G0W0@r²SCAN run on orthorhombic I (Cmce), on the r2SCAN+rVV10 structure finished: calculated least direct gap = 2.19 eV [experimental value: band gap 1.25 eV]
revPBE+D3 run on inyoite (CaB3O3(OH)5·4H2O) finished: isotropic shear modulus = 17.3 GPa, isotropic Young's modulus = 43.6 GPa, isotropic Poisson's ratio = 0.258, elastic constant C11 = 59.8 GPa, elastic constant C12 = 16.9 GPa, elastic constant C13 = 17.7 GPa
vdW-DF2 run on C14 Cr2Ti (P6_3/mmc, no. 194) finished: lattice constant a = 4.958 Å, lattice constant c = 7.932 Å [experimental value: a = 4.932, c = 7.961 Å (γ2, hexagonal high-temperature form, X-ray diffraction)]
optB86b-vdW run on triuranium silicide (I4/mcm, no. 140) finished: formation energy = -0.24 eV/atom [experimental value: formation enthalpy -22 kcal/mol (298 K)]